Simulation summary

[r²SCAN on HSE06 geometries] α-quartz silicon dioxide (P3_221, #154), point defect Ag_Si, charge -2, spin 1/2, about C2 symmetry, nucleus: O with 1 Si at 1.55 Å and 1 Ag at 2.19 Å, 2.19 Å from the atom with the most spin, mean of 2 alike: electric quadrupole interaction constant eQV_zz/h of O-17 = -2.88 MHz, spin density integrated over the atom's Voronoi cell = 0.089 electrons
[PBEsol on HSE06 geometries] monoclinic hafnium dioxide (P2_1/c, #14), point defect C_O, charge +1, spin 1/2, on the O site with 3 Hf at a mean 2.08 Å, about C1 symmetry, nucleus: O with 3 Hf at 2.05 to 2.13 Å, 2.72 Å from the atom with the most spin (remark: the sign means little, as η is near 1): electric quadrupole interaction constant eQV_zz/h of O-17 = -0.54 MHz
[r²SCAN on HSE06 geometries] α-Al2O3 (R-3c), Cu on Al's site, charge -1, spin 1/2, about C1 symmetry, nucleus: O with 3 Al at 1.83 to 1.94 Å and 1 Cu at 1.92 Å, 1.92 Å from the atom with the most spin, mean of 2 alike: electric quadrupole interaction constant eQV_zz/h of O-17 = 2.35 MHz, spin density integrated over the atom's Voronoi cell = 0.086 electrons